Simulation summary

DD-RSH-CAM predicts that silicon in an interstitial position in bixbyite Y2O3 (remark: a lower state may be missing; a charge may not be stable; the host's gap may be too wide; this method missed its lab check) has a (4+/3+) thermodynamic transition level above the valence band edge of 4.85 eV, a (4+/3+) thermodynamic transition level below the conduction band edge of 2.23 eV, a (3+/2+) thermodynamic transition level above the valence band edge of 4.90 eV and a (3+/2+) thermodynamic transition level below the conduction band edge of 2.18 eV.